With r2SCAN, we obtain for MgHgZn2S4 in I-4 an electronic permittivity by r2SCAN of 5.56. Calculations on Ta₇Zn₈SbO₂₈ in Cm with r2SCAN yield an electronic permittivity by r2SCAN of 3.80. Calculations on Ta₂MgO₆ in Pbcn with r2SCAN yield an electronic permittivity by r2SCAN of 4.19. Calculations on CdGeO₃ in C2/c with r2SCAN yield an electronic permittivity by r2SCAN of 3.73. Calculations on PbGe3Se4 in Pm with r2SCAN yield an electronic permittivity by r2SCAN of 13.57. Calculations on defect chalcopyrite Al₂ZnTe₄ with r2SCAN yield an electronic permittivity by r2SCAN of 7.37. With r2SCAN, we obtain for SeOF₂ in P2₁ an electronic permittivity by r2SCAN of 3.03. Calculations on SnTi₄O₁₀ in P1̄ with r2SCAN yield an electronic permittivity by r2SCAN of 6.04. With r2SCAN, we obtain for Cd2ZnTe3 in Cc an electronic permittivity by r2SCAN of 7.68. With r2SCAN, we obtain for MgSnO3 in R32 an electronic permittivity by r2SCAN of 3.65. Calculations on InSb3Te6 in P21/m with r2SCAN yield an electronic permittivity by r2SCAN of 23.49. Calculations on AlInN₂ in Pmc2₁ with r2SCAN yield an electronic permittivity by r2SCAN of 5.50. Calculations on Be₄Te₃Se in P4̄m2 with r2SCAN yield an electronic permittivity by r2SCAN of 6.60. With r2SCAN, we obtain for orthorhombic LaYO3 in Pnma an electronic permittivity by r2SCAN of 4.25. With r2SCAN, we obtain for MgAg₂SiSe₄ in I4̄2m an electronic permittivity by r2SCAN of 6.26. Calculations on Mg₂CaN₂ in P3̄m1 with r2SCAN yield an electronic permittivity by r2SCAN of 5.16. Calculations on TiBi₂O₅ in Pnma with r2SCAN yield an electronic permittivity by r2SCAN of 5.32. Calculations on LaSbS₃ in P2₁/c with r2SCAN yield an electronic permittivity by r2SCAN of 6.31. Calculations on Sb2Te2S in R-3m with r2SCAN yield an electronic permittivity by r2SCAN of 23.48. With r2SCAN, we obtain for Al2SiTe in I-42d an electronic permittivity by r2SCAN of 9.68. With r2SCAN, we obtain for Sn₂SrO₃ in Pcca an electronic permittivity by r2SCAN of 3.91. Calculations on ZnLiCl₃ in Cmc2₁ with r2SCAN yield an electronic permittivity by r2SCAN of 2.78. With r2SCAN, we obtain for Ca3In2Ge3O12 in Ia-3d an electronic permittivity by r2SCAN of 3.50. Calculations on Ag₂GeO₃ in P2₁2₁2₁ with r2SCAN yield an electronic permittivity by r2SCAN of 5.43.